According to r2SCAN+rVV10 with HSE06 band edges, hexagonal CuScO2(11-20) with a tetragonal BiOCl(001) overlayer (remark: this method missed its lab check) has a conduction offset (film less substrate) of -3.29 eV.
At the r2SCAN level, CIrSr2 in I-42d shows a states at Fermi level of 0.32 per eV per atom and an unenhanced Sommerfeld coefficient of 3.00 mJ/(mol K²).